SnSi6Ge7 (C2, no. 5), +1% biaxial strain in the (100) plane
functional: PET-OMAD-S (machine-learned potential)
energy relative to the unstrained cell: 1.652 meV/atom
mean in-plane stress, positive in tension: 1.191 GPa

SnGeSi (Imm2, no. 44), +3% uniaxial strain along [100]
functional: DFT-PBE
energy relative to the unstrained cell: 5.281 meV/atom
uniaxial stress, positive in tension: 2.248 GPa

MoGeSi (I4mm, no. 107), +0.8% biaxial strain in the (001) plane
functional: PET-OMat-S (machine-learned potential)
energy relative to the unstrained cell: 2.286 meV/atom
mean in-plane stress, positive in tension: 3.147 GPa

WMo3N4 (C2/m), -1.2% biaxial strain in the (100) plane
functional: PET-MAD-S 1.6 (machine-learned potential)
energy relative to the unstrained cell: 4.855 meV/atom
mean in-plane stress, positive in tension: -6.518 GPa

Sb6SeTe8 (Cm, no. 8), +2.4% shear strain between [010] and [001]
functional: PBE+D3(BJ)
energy relative to the unstrained cell: 2.396 meV/atom
shear stress: 1.022 GPa

tetragonal perovskite SRO (I4/mcm, no. 140), +0.75% biaxial strain in the (001) plane
functional: PET-OMat-S (machine-learned potential)
energy relative to the unstrained cell: 1.051 meV/atom
mean in-plane stress, positive in tension: 1.767 GPa

In3Ga2As2Sb3 (Cm, no. 8), +1.5% uniaxial strain along [100]
functional: DFT-PBEsol
energy relative to the unstrained cell: 1.612 meV/atom
uniaxial stress, positive in tension: 1.204 GPa

CuInF4 (Cmmm, no. 65), +5.4% shear strain between [010] and [100]
functional: SevenNet-0 (machine-learned potential)
energy relative to the unstrained cell: 0.496 meV/atom
shear stress: 0.296 GPa

Mg3PAs (Pmm2, no. 25), -1.5% biaxial strain in the (010) plane
functional: SevenNet-l3i5 (machine-learned potential)
energy relative to the unstrained cell: 3.748 meV/atom
mean in-plane stress, positive in tension: -1.748 GPa

zinc-blende GaN (F-43m), -2.4% biaxial strain in the (110) plane
functional: DFT-PBE
energy relative to the unstrained cell: 16.38 meV/atom
mean in-plane stress, positive in tension: -9.393 GPa

GeSi2O6 (C222, no. 21), +1% biaxial strain in the (001) plane
functional: DFT (LDA)
energy relative to the unstrained cell: 0.878 meV/atom
mean in-plane stress, positive in tension: 1.131 GPa

HfTa2C3 (P-3m1, no. 164), -1.5% uniaxial strain along [1-100]
functional: SevenNet-0 (machine-learned potential)
energy relative to the unstrained cell: 2.402 meV/atom
uniaxial stress, positive in tension: -4.382 GPa

cubic dicalcium germanide, +3% biaxial strain in the (001) plane
functional: PET-OMat-S (machine-learned potential)
energy relative to the unstrained cell: 13.95 meV/atom
mean in-plane stress, positive in tension: 2.352 GPa

ZnNi3O4 (R-3m, no. 166), -1% biaxial strain in the (0001) plane
functional: rigid-ion Morse (force field)
energy relative to the unstrained cell: 2.290 meV/atom
mean in-plane stress, positive in tension: -4.072 GPa

cubic zinc sulfide, +0.8% uniaxial strain along [111]
functional: WC
energy relative to the unstrained cell: 0.476 meV/atom
uniaxial stress, positive in tension: 0.774 GPa

PtNiSi2 (Pmc21, no. 26), +2% uniaxial strain along [010]
functional: r2SCAN+rVV10
remark: doubtful: it includes the strain energy of another functional's geometry
energy relative to the unstrained cell: 5.967 meV/atom

rock-salt AgCl (Fm-3m), -1% biaxial strain in the (111) plane
functional: DFT-PBE
energy relative to the unstrained cell: 0.479 meV/atom
mean in-plane stress, positive in tension: -0.315 GPa

CoCu (P-6m2, no. 187), +1% uniaxial strain along [11-20]
functional: MEAM (force field)
energy relative to the unstrained cell: 0.664 meV/atom
uniaxial stress, positive in tension: 1.817 GPa

HfZrTi2N4 (Pmmm), +1.6% biaxial strain in the (010) plane
functional: MACE-MPA-0 (machine-learned potential)
energy relative to the unstrained cell: 9.307 meV/atom
mean in-plane stress, positive in tension: 8.237 GPa

InGa2N3 (Cm, no. 8), -1% uniaxial strain along [010]
functional: PW91
energy relative to the unstrained cell: 0.857 meV/atom
uniaxial stress, positive in tension: -2.040 GPa

Sb2Se2Te (R-3m), +1% biaxial strain in the (0001) plane
functional: DFT (LDA)
energy relative to the unstrained cell: 1.300 meV/atom
mean in-plane stress, positive in tension: 0.852 GPa

VMo2Si6 (Fmmm, no. 69), +3% biaxial strain in the (100) plane, other dimensions held
functional: MACE-MPA-0 (machine-learned potential)
energy relative to the unstrained cell: 40.88 meV/atom
mean in-plane stress, positive in tension: 15.12 GPa

FePtPdNi (Pmmm, no. 47), -1.5% biaxial strain in the (010) plane
functional: PET-OMat-S (machine-learned potential)
energy relative to the unstrained cell: 4.360 meV/atom
mean in-plane stress, positive in tension: -3.323 GPa

ordered Ta0.6Nb0.4C (Cm, no. 8), +1.5% uniaxial strain along [001], other dimensions held
functional: SevenNet-l3i5 (machine-learned potential)
energy relative to the unstrained cell: 3.595 meV/atom
uniaxial stress, positive in tension: 6.435 GPa

Mo2SSe3 (P3m1), +2% biaxial strain in the (0001) plane, other dimensions held
functional: PET-OMAD-S+D3(BJ) (machine-learned potential)
energy relative to the unstrained cell: 11.48 meV/atom
mean in-plane stress, positive in tension: 4.880 GPa

Sr3Nb2TiO9 (P-3m1, no. 164), +0.75% uniaxial strain along [0001]
functional: MACE-MPA-0 (machine-learned potential)
energy relative to the unstrained cell: 0.420 meV/atom
uniaxial stress, positive in tension: 1.371 GPa

TiSn2S6, sheet, +0.75% biaxial strain in its plane
functional: DFT-PBEsol
energy relative to the unstrained cell: 0.784 meV/atom
mean in-plane stress, positive in tension: 0.647 N/m

MoSi2-type HfPd2, +1.6% biaxial strain in the (001) plane
functional: PET-OMAD-S (machine-learned potential)
energy relative to the unstrained cell: 6.030 meV/atom
mean in-plane stress, positive in tension: 3.602 GPa

In6N2As3Sb (P3m1, no. 156), -2% uniaxial strain along [11-20]
functional: DFT (LDA)
energy relative to the unstrained cell: 1.720 meV/atom
uniaxial stress, positive in tension: -1.031 GPa

Ge2SSe3 (C2), +0.8% uniaxial strain along [001]
functional: DFT-PBE
energy relative to the unstrained cell: 0.116 meV/atom
uniaxial stress, positive in tension: 0.164 GPa

TaMo (Pm-3m, no. 221), +3.6% shear strain between [001] and [110]
functional: EAM (force field)
energy relative to the unstrained cell: 6.722 meV/atom
shear stress: 3.589 GPa

RuCoNiSi6 (P3m1, no. 156), -0.75% biaxial strain in the (0001) plane
functional: MACE-MPA-0 (machine-learned potential)
energy relative to the unstrained cell: 0.916 meV/atom
mean in-plane stress, positive in tension: -1.418 GPa